| crystal | space group | case | method | remark | result |
|---|---|---|---|---|---|
| OsMnBaO₆ | P312 | -4.5% biaxial strain in the (0001) plane, other dimensions held | HSEsol | - | calculated band-gap energy 0.00 eV |
| AlNb₆Sb | Pm-3 | - | HSE06 | doubtful: it includes the strain energy of another functional's geometry | ΔEf -0.32 eV atom⁻¹ |
| SrP | C2/m | - | HSE06 | - | electronic DOS in a window of about ±0.2 eV centered on the Fermi energy 0.329 states/eV per atom |
| Sn₃AlLa₁₂ | P4/mmm | - | HSE12 | - | electronic DOS in a window of about ±0.4 eV centered on the Fermi energy 0.854 states/eV per atom |
| C20H16Br4FeS8Se8 | P-1 | -0.8% biaxial strain in the (010) plane | rVV10 | - | electronic DOS in a window of about ±0.4 eV centered on the Fermi energy 0.124 states/eV per atom; spin polarization around the Fermi energy -42.01 %; largest on-site spin moment 3.593 Bohr magnetons; strain energy per atom 0.193 meV atom⁻¹; ⟨σ∥⟩ (tension positive) -0.198 GPa |
| Al₄Pd₂CaSrSi₂ | C2 | +2.4% biaxial strain in the (100) plane | HSE06 | - | calculated band-gap energy 0.00 eV |
| SbSeI | P6₃mc | - | rev-vdW-DF2 | - | electron band mass 1.98 m_e |
| Al₅RuTi | P4/mmm | - | LAK | - | calculated band-gap energy 0.00 eV |
| Sn₆Cu₅Au | C2/m | +4.5% shear strain between [001] and [010] | PBEsol | doubtful | strain energy per atom 2.674 meV atom⁻¹ |
| AsS | P6₃mc | - | HSE06+D3(BJ) | doubtful: it includes the strain energy of another functional's geometry | total energy with respect to the C2/c structure 683.3 meV atom⁻¹ |
| TlCdSbBr6 | P312 | - | PET-OMAD-S (machine-learned potential) | - | ΔEf -0.85 eV atom⁻¹ |
| Ir₃Nb | P6₃/mmc | - | rSCAN | doubtful: it includes the strain energy of another functional's geometry | ΔEf -0.65 eV atom⁻¹ |